DFT results

With HSE06, we obtain for La4MgIn3 (space group No. 166) a calculated band gap of 0.00 eV.